Computed values

## BiSbSeTe2 in R3m, germanium incorporated on the antimony sublattice, 1/7 substitution
PBE+D3(BJ) results
substitution energy E_sub: 0.41 eV

## Al4SSe3 in P3m1, germanium incorporated on the aluminum sublattice (site 2 of 4), 1/16 substitution
LDA results
remark: doubtful: it includes the strain energy of another functional's geometry
substitution energy E_sub: 1.63 eV